Calculated properties

PBEsol gives PbSn₃Zn₂Ba₃ (Cm) a mean density of states in a window of roughly ±0.4 eV centred on E_F of 0.356 states/eV per atom and a mixing energy relative to Ba₃Zn₂Sn₄ and Ba₃Zn₂Pb₄ in the C2/m structure of 6.118 meV atom⁻¹. r2SCAN+D3(BJ) gives the neutral palladium vacancy (13-fold site) in Pd₈Si₂S (P1̄) (33-atom cell) a mean density of states in a window of roughly ±0.4 eV centred on E_F of 0.386 states/eV per atom. vdW-DF gives substitutional gallium on the zinc site in Zn₂Cu₂Ca (I4/mmm) (1 in 10) a ΔE_sub of -0.25 eV. HSE06 gives the Bi₄CuAu₅(110) surface (I4) (6.1 Å film) (remark: doubtful: the k-mesh, or the interpolation on it, may be too coarse) a work function φ of 4.00 eV. OFR2 gives a neutral argon interstitial in Ru₂ScP₂ (I4/mmm) (25-atom cell) a mean density of states in a window of roughly ±0.4 eV centred on E_F of 0.372 states/eV per atom. HSE06 predicts that substitutional hafnium on the indium site (site 1 of 6) in GaIn₆As₅Sb₂ (Cm) (1 in 18) has a calculated HOMO-LUMO energy gap ΔE_HL of 0.000 eV. rVV10 gives an atomically thin sheet of LaI₃ (Cmcm) (2 layers) a cleaving energy of 0.31 J m-2. PET-OMat-S (machine-learned potential) predicts that PtPd₃Nb₄Ge₄ (Pm) has a speed of sound (shear waves, polycrystal) of 2.598 km/s and a θ_D from elastic constants of 342.9 K. PBEsol gives the neutral zirconium vacancy in TiZrN (C2/m) (36-atom cell, from the pure elements) a defect formation enthalpy ΔH_f of 3.89 eV. PBEsol gives GaRh₃Sc₂ (P3̄m1) an average volume per atom of 15.1 Å^3/atom. LDA gives HfTi2Pt4Sb4 (I-42m) a calculated largest E_g near the Fermi energy of 0.772 eV and a calculated HOMO-LUMO energy gap ΔE_HL of 0.772 eV. PBEsol predicts that the (10-10) surface of CoPtCu4 (P-3m1) (9.0 Å film) has a calculated energy gap of 0.00 eV.